We ran PBEsol on BaAuZnIn in No. 160 and found that its average volume per atom is 26.9 A^3/atom.